Simulation summary

An In atom (bonded to 5 O; to 6 O without the defect; 2.50 Å from the defect) at interstitial H (charge -1; as a hydroxyl; nearest metals In at 2.5 Å, In at 2.5 Å, In at 2.6 Å, In at 2.9 Å and In at 2.9 Å) in amorphous ternary oxide containing indium and zinc in a mole ratio of 5 to 1 was studied in LAK on r²SCAN geometries (remark: such values missed their lab check, which had only other elements; a learned potential made the glass; the structure isn't a minimum in HSE06; it may ionize in a larger cell; metals trap two of the electrons, and in HSE06 such forms are almost never as stable as charge +1; includes a lasting rearrangement of the glass), where its ¹¹⁵In quadrupolar coupling constant C_Q equals -214 MHz.

Bi migration by the vacancy mechanism in ScAl (Pm-3m) (starting from Bi on Sc's site and a vacancy of Sc, whose lowest pair has Bi moved to Al's site) was studied in RPBE on r²SCAN geometries (remark: the same calculation in r2SCAN missed its lab check; the whole cell distorts, so it may depend on the cell's size; may not be converged with the cell's size; an upper bound), where its activation energy of diffusion at a fixed vacancy concentration equals 0.83 eV.

AlN with dual cation substitution by Ca (8.33%) and Hf (8.33%) in the layered-hexagonal (h-BN-type) phase, layers held planar (clamped to the wurtzite phase's (0001) plane at +2% biaxial strain, one quasi-random Al40Ca4Hf4N48 cell) was studied in DFT (PBEsol) (remark: not checked against measurements), where its relative energy with respect to the wurtzite film equals 197.4 meV per formula unit.

One impact of a neutral 25 eV Ar atom on α-quartz SiO2(0001) with 9.7 geminal silanols per nm², after adding 2.8 HCl per nm² (incident along the normal, on a line that passes 1.88 Å from Cl 2.1 Å above the top and 0.48 Å from H 0.6 Å above the top, slab at 0 K) was studied in r²SCAN molecular dynamics (remark: not checked against measurements; one trajectory, not a mean), where its number of the slab's original bonds that stay broken between surviving atoms after relaxing equals 0.00 and its number of bonds formed in the slab between the remaining atoms after relaxation equals 0.00.

Within DFT (r2SCAN), a Ga atom (with a share of the trapped electrons; neighbours O at 1.91, 1.92 and 1.95 Å; nearest metal Zn at 2.41 Å; 1.73 Å from the defect) at an O vacancy holding one H (charge -1; as H on metal; the missing O was bonded to 2 Ga and 1 Zn; nearest metals Zn at 1.6 Å, Ga at 1.7 Å, Ga at 1.9 Å, Ga at 3.2 Å and Ga at 3.2 Å) in amorphous In-Ga-Zn oxide (In:Ga:Zn = 1:4:1) (remark: a learned potential made the glass; metals trap two of the electrons, and in HSE06 such forms are almost never as stable as charge +1) is found to have a change in atomic-sphere s occupancy Δn_s (same atom, with the defect minus without) of 0.16.

Within r²SCAN with a full core hole, an O atom (neighbours In at 2.10 Å (which has 6 O), In at 2.15 Å (5 O), In at 2.19 Å (4 O), In at 2.25 Å (5 O)) in a-InGaZnO (In:Ga:Zn = 2:1:1) (defect-free, quenched sample 7, 1 eV broadening, energy scale calibrated to ZnO's measured peak) (remark: such values missed their lab check; a learned potential made the glass) is found to have an O K-edge XANES onset energy at σ = 0.25 Mb of 531.68 eV, a center of mass of the O K-edge XAS spectrum between 528 and 548 eV of 538.48 eV, an energy of the 1st of 4 peaks in the oxygen K-edge X-ray absorption spectrum of 533.2 eV, an O K-edge NEXAFS peak energy (2nd peak out of 4) of 537.7 eV, an O K-edge absorption peak energy (3rd of 4 peaks) of 543.3 eV and a 4th peak energy in O K-XANES (of 4 peaks) of 545.3 eV.

Within harmonic transition-state theory on r²SCAN+rVV10//rev-vdW-DF2, MoI4(ads) → MoI3(ads) + I(ads) on Mo(110) at an Al precoverage of 14.3 nm⁻² (1.12 nm² cell) (remark: the same calculation in rev-vdW-DF2 missed its lab check on clean surfaces' barriers; may be too fast, as any rise to the separated fragments isn't counted) is found to have a log10 k_f(200 °C) in s⁻¹ of 10.7, a log10 k_f(300 °C) in s⁻¹ of 11.0, a log10 k_f(400 °C) in s⁻¹ of 11.3 and a log10 of the reactive sticking coefficient at 300 °C of 0.0.

Within hybrid DFT (HSE06), P on Si's site near the interface of pseudomorphic Si0.5Ge0.5 on Si(001) (3.4 Å into the Si from interface 1) (remark: one site in one model; shallow levels aren't counted) is found to have a defect charge q stable over the whole Si0.5Ge0.5 bandgap of 1 e.

Ag_Zr in monoclinic ZrO2 (charge 0, spin 1/2, about C1 symmetry, nucleus: O with 3 Zr at 2.08 to 2.18 Å, 2.7 Å from the atom with the most spin) was studied in DD-PBE0 on HSE06 geometries (remark: a lower, rearranged state exists), where its Fermi contact hyperfine coupling a_iso of ¹⁷O equals -3.80 MHz, its electron–nuclear dipolar coupling constant T for ¹⁷O (A∥ = A_iso + 2T) equals -4.42 MHz, its eQV_zz/h at the ¹⁷O nucleus equals 0.99 MHz and its site spin magnetisation (Voronoi-cell integration) equals 0.024 electrons.

Within RPBE//rev-vdW-DF2, Co(Me-amd)2 adsorbed on Co/Si-terminated CoSi(100) (Me-amd: N,N'-dimethylacetamidinate) (remark: the same calculation in rev-vdW-DF2 missed its lab check on binding energies) is found to have an adsorption free energy in the harmonic approximation at 300 °C and 10 Pa of -0.09 eV and an adsorption free energy in the harmonic approximation at 400 °C and 10 Pa of 0.29 eV.

A Zn atom (bonded to 4 O; 2.95 Å from the defect) at an O vacancy (charge +2; the missing O was bonded to 2 In and 1 Zn; nearest metals Zn at 2.2 Å, In at 2.6 Å, In at 2.6 Å, Zn at 2.9 Å and In at 3.1 Å) in a-InGaZnO (In:Ga:Zn = 3:1:2) was studied in HSE06 on r²SCAN geometries (remark: such values missed their lab check; a learned potential made the glass), where its ⁶⁷Zn quadrupole coupling constant (C_Q) equals 20.3 MHz.

An O atom (bonded to 1 Ga and 2 Zn at 1.85 to 2.02 Å) in amorphous ternary oxide containing gallium and zinc in a mole ratio of 2 to 1 (defect-free, quenched sample 5) was studied in LAK on r²SCAN geometries (remark: such values missed their lab check; a learned potential made the glass), where its C_Q (e²qQ/h) of ¹⁷O equals 6.01 MHz.